Calculated properties

At the optB86b-vdW level, SnGe2SeTeS (#8) (remark: doubtful: it includes the strain energy of another functional's geometry) shows an E_mix (ref. SnGe2SeTe2 and SnGe2SeS2, both P3m1) of 25.47 meV/atom.